DFT results

With derived from Eliashberg theory (on r2SCAN's linear response, with PBEsol's spin-orbit correction), we obtain for 1T-rhodium ditelluride a superconducting thermodynamic critical field Bc at T = 0 K of 29 mT.

With derived from Eliashberg theory (on r2SCAN's linear response, with PBEsol's spin-orbit correction), we obtain for SbTeSe4 (P2/m) a superconducting thermodynamic critical field Bc at T = 0 K of 56 mT.